Computed values

We ran r²SCAN on an O atom (bonded to 2 In and 1 Ga; 2.87 Å from the defect) at an O vacancy holding two H (charge +2; as one H on metal and a hydroxyl; the missing O was bonded to 2 In and 1 Ga; nearest metals Ga at 1.8 Å, In at 2.1 Å, In at 3.0 Å, Ga at 3.7 Å and Ga at 3.7 Å) in a-InGaZnO$_{4}$ (remark: not checked against measurements; a learned potential made the glass; without the cell's charged background, about 0.2 eV higher per unit of positive charge; with the core hole its sign may differ) and found that its ΔE$_{B}$(O 1s, initial state) with respect to the pristine-film O average is -0.22 eV and its defect-induced initial-state shift in the O 1s binding energy of the same atom is 0.09 eV.
When an O atom (bonded to 2 In and 2 Zn; to 1 In and 3 Zn without the defect; 3.42 Å from the defect) at interstitial H (charge +1; as a hydroxyl; nearest metals Zn at 2.5 Å, Ga at 2.5 Å, In at 2.6 Å, In at 2.8 Å and In at 2.9 Å) in amorphous mixed oxide of indium, gallium and zinc in the atomic proportions 3:1:2 is calculated with r²SCAN (remark: not checked against measurements; a learned potential made the glass; without the cell's charged background, about 0.2 eV higher per unit of positive charge; with the core hole its sign may differ), the ΔE$_{B}$(O 1s, initial state) with respect to the pristine-film O average is -0.15 eV and the defect-induced initial-state shift in the O 1s binding energy of the same atom is 0.59 eV.
We ran r²SCAN on an O atom (bonded to 1 In, 1 Ga and 2 Zn; 3.17 Å from the defect) at interstitial H (charge +1; as a hydroxyl; nearest metals Zn at 2.4 Å, In at 2.4 Å, Zn at 2.5 Å, Zn at 2.7 Å and Zn at 2.7 Å) in amorphous mixed oxide of indium, gallium and zinc in the atomic proportions 1:3:2 (remark: not checked against measurements; a learned potential made the glass; without the cell's charged background, about 0.2 eV higher per unit of positive charge; with the core hole its sign may differ) and found that its ΔE$_{B}$(O 1s, initial state) with respect to the pristine-film O average is 0.17 eV and its defect-induced initial-state shift in the O 1s binding energy of the same atom is 0.32 eV.
We ran r²SCAN on an O atom (bonded to 2 In and 2 Ga; 2.97 Å from the defect) at an O vacancy holding two H (charge 0; as two H on metals; the missing O was bonded to 1 In and 2 Ga; nearest metals Ga at 1.8 Å, In at 2.2 Å, Ga at 2.5 Å, Ga at 2.9 Å and Ga at 3.5 Å) in a-InGaO (In:Ga = 3:1) (remark: not checked against measurements; a learned potential made the glass; with the core hole its sign may differ) and found that its ΔE$_{B}$(O 1s, initial state) with respect to the pristine-film O average is -0.14 eV and its defect-induced initial-state shift in the O 1s binding energy of the same atom is 0.11 eV.
When an O atom (bonded to 3 In and 1 Zn; 3.56 Å from the defect) at interstitial H (charge +1; as a hydroxyl; nearest metals In at 2.5 Å, In at 2.5 Å, In at 3.0 Å, In at 3.0 Å and In at 3.0 Å) in amorphous mixed oxide of indium, gallium and zinc in the atomic proportions 5:1:3 is calculated with r²SCAN (remark: not checked against measurements; a learned potential made the glass; without the cell's charged background, about 0.2 eV higher per unit of positive charge; with the core hole its sign may differ), the ΔE$_{B}$(O 1s, initial state) with respect to the pristine-film O average is 0.14 eV and the defect-induced initial-state shift in the O 1s binding energy of the same atom is 0.25 eV.
When an O atom (bonded to 3 In and 1 Ga; 3.12 Å from the defect) at interstitial H (charge -1; as a hydroxyl; nearest metals Ga at 2.6 Å, In at 2.6 Å, In at 2.6 Å, In at 2.7 Å and In at 3.2 Å) in amorphous In-Ga oxide (In:Ga = 1:1) is calculated with r²SCAN (remark: not checked against measurements; a learned potential made the glass; it may ionize in a larger cell; metals trap two of the electrons, and in HSE06 such forms are almost never as stable as charge +1; without the cell's charged background, about 0.2 eV higher per unit of positive charge; with the core hole its sign may differ), the ΔE$_{B}$(O 1s, initial state) with respect to the pristine-film O average is 0.04 eV and the defect-induced initial-state shift in the O 1s binding energy of the same atom is -0.19 eV.
We ran r²SCAN on an O atom (bonded to 3 In; 2.72 Å from the defect) at an O vacancy holding two H (charge +2; as one H on metal and a hydroxyl; the missing O was bonded to 4 In; nearest metals In at 2.0 Å, In at 2.1 Å, In at 2.7 Å, In at 2.8 Å and In at 3.8 Å) in a-In$_{2}$O$_{3}$ (remark: not checked against measurements; a learned potential made the glass; without the cell's charged background, about 0.2 eV higher per unit of positive charge; with the core hole its sign may differ) and found that its ΔE$_{B}$(O 1s, initial state) with respect to the pristine-film O average is 0.19 eV and its defect-induced initial-state shift in the O 1s binding energy of the same atom is 0.24 eV.
We ran r²SCAN on an O atom (bonded to 2 In and 1 Ga; 3.81 Å from the defect) at interstitial H (charge +1; as a hydroxyl; nearest metals Ga at 2.4 Å, Ga at 2.7 Å, In at 2.8 Å, Ga at 3.1 Å and Ga at 3.4 Å) in amorphous mixed oxide of indium, gallium and zinc in the atomic proportions 3:2:1 (remark: not checked against measurements; a learned potential made the glass; without the cell's charged background, about 0.2 eV higher per unit of positive charge; with the core hole its sign may differ) and found that its ΔE$_{B}$(O 1s, initial state) with respect to the pristine-film O average is -0.35 eV and its defect-induced initial-state shift in the O 1s binding energy of the same atom is -0.01 eV.
We ran r²SCAN on an O atom (bonded to 2 In and 2 Ga; 2.90 Å from the defect) at interstitial H (charge -1; as a hydroxyl; nearest metals In at 2.6 Å, In at 2.8 Å, Ga at 2.9 Å, Ga at 3.0 Å and Ga at 3.4 Å) in a-InGaO (In:Ga = 1:2) (remark: not checked against measurements; a learned potential made the glass; metals trap two of the electrons, and in HSE06 such forms are almost never as stable as charge +1; without the cell's charged background, about 0.2 eV higher per unit of positive charge; with the core hole its sign may differ) and found that its ΔE$_{B}$(O 1s, initial state) with respect to the pristine-film O average is 0.16 eV and its defect-induced initial-state shift in the O 1s binding energy of the same atom is -0.08 eV.
We ran r²SCAN on an O atom (bonded to 3 In; 3.94 Å from the defect) at an O vacancy holding one H (charge -1; as H on metal; the missing O was bonded to 3 In; nearest metals In at 2.0 Å, In at 2.0 Å, In at 2.2 Å, In at 3.3 Å and In at 3.8 Å) in amorphous In-Zn oxide (In:Zn = 2:1) (remark: not checked against measurements; a learned potential made the glass; the structure isn't a minimum in HSE06; it may ionize in a larger cell; metals trap two of the electrons, and in HSE06 such forms are almost never as stable as charge +1; includes a lasting rearrangement of the glass; without the cell's charged background, about 0.2 eV higher per unit of positive charge; with the core hole its sign may differ) and found that its ΔE$_{B}$(O 1s, initial state) with respect to the pristine-film O average is -0.42 eV and its defect-induced initial-state shift in the O 1s binding energy of the same atom is -0.09 eV.
When an O atom (bonded to 3 In and 1 Ga; 3.59 Å from the defect) at an O vacancy holding one H (charge +1; as H on metal; the missing O was bonded to 1 In and 2 Ga; nearest metals Ga at 2.1 Å, Ga at 2.5 Å, In at 3.1 Å, Ga at 3.2 Å and Ga at 3.6 Å) in a-InGaO (In:Ga = 2:1) is calculated with r²SCAN (remark: not checked against measurements; a learned potential made the glass; without the cell's charged background, about 0.2 eV higher per unit of positive charge; with the core hole its sign may differ), the ΔE$_{B}$(O 1s, initial state) with respect to the pristine-film O average is 0.51 eV and the defect-induced initial-state shift in the O 1s binding energy of the same atom is 0.25 eV.
We ran r²SCAN on an O atom (bonded to 2 Ga and 1 Zn; 3.65 Å from the defect) at interstitial H (charge -1; as a hydroxyl; nearest metals Zn at 2.3 Å, Zn at 2.3 Å, Ga at 2.5 Å, Ga at 2.8 Å and In at 3.0 Å) in amorphous mixed oxide of indium, gallium and zinc in the atomic proportions 1:1:2 (remark: not checked against measurements; a learned potential made the glass; metals trap two of the electrons, and in HSE06 such forms are almost never as stable as charge +1; without the cell's charged background, about 0.2 eV higher per unit of positive charge; with the core hole its sign may differ) and found that its ΔE$_{B}$(O 1s, initial state) with respect to the pristine-film O average is -0.12 eV and its defect-induced initial-state shift in the O 1s binding energy of the same atom is -0.05 eV.
When an O atom (bonded to 4 Zn; 2.65 Å from the defect) at an O vacancy holding one H (charge -1; as H on metal; the missing O was bonded to 1 In and 3 Zn; nearest metals In at 1.9 Å, Zn at 1.9 Å, Zn at 2.3 Å, Zn at 2.4 Å and Zn at 3.6 Å) in a-InZnO (In:Zn = 1:2) is calculated with r²SCAN (remark: not checked against measurements; a learned potential made the glass; it may ionize in a larger cell; metals trap two of the electrons, and in HSE06 such forms are almost never as stable as charge +1; without the cell's charged background, about 0.2 eV higher per unit of positive charge; with the core hole its sign may differ), the ΔE$_{B}$(O 1s, initial state) with respect to the pristine-film O average is 0.33 eV and the defect-induced initial-state shift in the O 1s binding energy of the same atom is -0.10 eV.
We ran r²SCAN on an O atom (bonded to 1 In and 3 Zn; 3.42 Å from the defect) at an O vacancy (charge +2; the missing O was bonded to 1 Ga and 3 Zn; nearest metals Ga at 2.1 Å, Zn at 2.4 Å, Zn at 2.4 Å, Zn at 2.6 Å and Zn at 2.9 Å) in amorphous In-Ga-Zn oxide (In:Ga:Zn = 1:3:6) (remark: not checked against measurements; a learned potential made the glass; includes a lasting rearrangement of the glass; without the cell's charged background, about 0.2 eV higher per unit of positive charge; with the core hole its sign may differ) and found that its ΔE$_{B}$(O 1s, initial state) with respect to the pristine-film O average is 0.32 eV and its defect-induced initial-state shift in the O 1s binding energy of the same atom is 1.00 eV.
When an O atom (neighbours Zn at 1.88 Å (which has 4 O), In at 2.12 Å (6 O), In at 2.17 Å (6 O), In at 2.60 Å (5 O); 2.65 Å from the defect) at interstitial H (charge -1; as H on metal; nearest metals In at 1.9 Å, In at 1.9 Å, Zn at 3.5 Å, Zn at 3.5 Å and In at 3.6 Å) in amorphous mixed oxide of indium, gallium and zinc in the atomic proportions 4:2:3 is calculated with r²SCAN (remark: not checked against measurements; a learned potential made the glass; usually not the lowest form at this charge; includes a lasting rearrangement of the glass; without the cell's charged background, about 0.2 eV higher per unit of positive charge; with the core hole its sign may differ), the ΔE$_{B}$(O 1s, initial state) with respect to the pristine-film O average is -0.47 eV and the defect-induced initial-state shift in the O 1s binding energy of the same atom is -0.38 eV.
We ran r²SCAN on an O atom (bonded to 3 Ga; 3.51 Å from the defect) at interstitial H (charge -1; as a hydroxyl; nearest metals Ga at 2.4 Å, In at 2.5 Å, Ga at 3.0 Å, In at 3.3 Å and Ga at 3.3 Å) in amorphous In-Ga-Zn oxide (In:Ga:Zn = 1:2:1) (remark: not checked against measurements; a learned potential made the glass; metals trap two of the electrons, and in HSE06 such forms are almost never as stable as charge +1; includes a lasting rearrangement of the glass; without the cell's charged background, about 0.2 eV higher per unit of positive charge; with the core hole its sign may differ) and found that its ΔE$_{B}$(O 1s, initial state) with respect to the pristine-film O average is 0.34 eV and its defect-induced initial-state shift in the O 1s binding energy of the same atom is -0.03 eV.
We ran r²SCAN on an O atom (bonded to 3 In and 1 Zn; 3.63 Å from the defect) at an O vacancy (charge 0; the missing O was bonded to 1 In and 3 Zn; nearest metals In at 1.7 Å, Zn at 1.7 Å, Zn at 1.7 Å, Zn at 2.6 Å and Zn at 3.3 Å) in a-InZnO (In:Zn = 1:1) (remark: not checked against measurements; a learned potential made the glass; with the core hole its sign may differ) and found that its ΔE$_{B}$(O 1s, initial state) with respect to the pristine-film O average is 0.29 eV and its defect-induced initial-state shift in the O 1s binding energy of the same atom is -0.12 eV.
We ran r²SCAN on an O atom (bonded to 2 Ga and 1 Zn; 3.55 Å from the defect) at an O vacancy (charge +2; the missing O was bonded to 1 Ga and 2 Zn; nearest metals Zn at 2.3 Å, Zn at 2.6 Å, Zn at 2.7 Å, Zn at 2.7 Å and Ga at 3.1 Å) in a-GaZnO (Ga:Zn = 1:5) (remark: not checked against measurements; a learned potential made the glass; includes a lasting rearrangement of the glass; without the cell's charged background, about 0.2 eV higher per unit of positive charge; with the core hole its sign may differ) and found that its ΔE$_{B}$(O 1s, initial state) with respect to the pristine-film O average is 0.50 eV and its defect-induced initial-state shift in the O 1s binding energy of the same atom is 0.30 eV.
When an O atom (bonded to 2 In and 1 Ga; 2.13 Å from the defect) at interstitial H (charge +1; as a hydroxyl; nearest metals In at 2.5 Å, In at 2.6 Å, Zn at 2.8 Å, In at 3.1 Å and Ga at 3.3 Å) in amorphous mixed oxide of indium, gallium and zinc in the atomic proportions 10:1:1 is calculated with r²SCAN (remark: not checked against measurements; a learned potential made the glass; without the cell's charged background, about 0.2 eV higher per unit of positive charge; with the core hole its sign may differ), the ΔE$_{B}$(O 1s, initial state) with respect to the pristine-film O average is 0.22 eV and the defect-induced initial-state shift in the O 1s binding energy of the same atom is 0.28 eV.
We ran r²SCAN on an O atom (bonded to 1 In and 3 Zn; 3.68 Å from the defect) at interstitial H (charge -1; as a hydroxyl; nearest metals Zn at 2.0 Å, Zn at 2.2 Å, Zn at 2.6 Å, In at 2.6 Å and Zn at 2.7 Å) in a-InZnO (In:Zn = 1:3) (remark: not checked against measurements; a learned potential made the glass; it may ionize in a larger cell; metals trap two of the electrons, and in HSE06 such forms are almost never as stable as charge +1; without the cell's charged background, about 0.2 eV higher per unit of positive charge; with the core hole its sign may differ) and found that its ΔE$_{B}$(O 1s, initial state) with respect to the pristine-film O average is 0.22 eV and its defect-induced initial-state shift in the O 1s binding energy of the same atom is -0.23 eV.
We ran r²SCAN on an O atom (bonded to 4 In; 2.87 Å from the defect) at an O vacancy (charge 0; the missing O was bonded to 3 In and 1 Ga; nearest metals In at 1.8 Å, Ga at 1.9 Å, In at 2.6 Å, In at 3.4 Å and In at 3.6 Å) in amorphous In-Ga-Zn oxide (In:Ga:Zn = 2:1:1) (remark: not checked against measurements; a learned potential made the glass; with the core hole its sign may differ) and found that its ΔE$_{B}$(O 1s, initial state) with respect to the pristine-film O average is 0.38 eV and its defect-induced initial-state shift in the O 1s binding energy of the same atom is -0.02 eV.
We ran r²SCAN on an O atom (bonded to 2 In and 1 Zn; 3.67 Å from the defect) at interstitial H (charge -1; as a hydroxyl; nearest metals Zn at 2.3 Å, Zn at 2.4 Å, In at 2.5 Å, In at 2.7 Å and In at 3.3 Å) in amorphous In-Ga-Zn oxide (In:Ga:Zn = 2:1:2) (remark: not checked against measurements; a learned potential made the glass; metals trap two of the electrons, and in HSE06 such forms are almost never as stable as charge +1; includes a lasting rearrangement of the glass; without the cell's charged background, about 0.2 eV higher per unit of positive charge; with the core hole its sign may differ) and found that its ΔE$_{B}$(O 1s, initial state) with respect to the pristine-film O average is 0.10 eV and its defect-induced initial-state shift in the O 1s binding energy of the same atom is 0.64 eV.
When an O atom (bonded to 2 In, 1 Ga and 1 Zn; 3.50 Å from the defect) at interstitial H (charge -1; as a hydroxyl; nearest metals In at 2.3 Å, Zn at 2.4 Å, In at 2.6 Å, In at 2.7 Å and In at 3.4 Å) in amorphous mixed oxide of indium, gallium and zinc in the atomic proportions 4:1:1 is calculated with r²SCAN (remark: not checked against measurements; a learned potential made the glass; it may ionize in a larger cell; metals trap two of the electrons, and in HSE06 such forms are almost never as stable as charge +1; includes a lasting rearrangement of the glass; without the cell's charged background, about 0.2 eV higher per unit of positive charge; with the core hole its sign may differ), the ΔE$_{B}$(O 1s, initial state) with respect to the pristine-film O average is -0.22 eV and the defect-induced initial-state shift in the O 1s binding energy of the same atom is -0.35 eV.
We ran r²SCAN on an O atom (bonded to 2 In and 2 Zn; 3.83 Å from the defect) at interstitial H (charge -1; as H on metal; nearest metals Ga at 1.7 Å, In at 1.8 Å, Zn at 2.7 Å, In at 3.2 Å and In at 3.3 Å) in amorphous mixed oxide of indium, gallium and zinc in the atomic proportions 3:1:1 (remark: not checked against measurements; a learned potential made the glass; usually not the lowest form at this charge; without the cell's charged background, about 0.2 eV higher per unit of positive charge; with the core hole its sign may differ) and found that its ΔE$_{B}$(O 1s, initial state) with respect to the pristine-film O average is -0.22 eV and its defect-induced initial-state shift in the O 1s binding energy of the same atom is -0.03 eV.